{"formula": "gaseous In(dmae)", "case": "name: (2-dimethylaminoethoxo)indium", "xc": "G0W0@ωB97X-D3(BJ)//ωB97X-D3(BJ)", "remark": "not checked against measurements", "negative of the energy of occupied level 8 relative to vacuum, counted from the highest, degenerate levels grouped [eV]": 13.8, "negative of the energy of occupied level 9 relative to vacuum, counted from the highest, degenerate levels grouped [eV]": 14.5, "negative of the energy of occupied level 10 relative to vacuum, counted from the highest, degenerate levels grouped [eV]": 15.1, "negative of the energy of occupied level 11 relative to vacuum, counted from the highest, degenerate levels grouped [eV]": 16.2, "negative of the energy of occupied level 12 relative to vacuum, counted from the highest, degenerate levels grouped [eV]": 16.8, "negative of the energy of occupied level 13 relative to vacuum, counted from the highest, degenerate levels grouped [eV]": 19.1}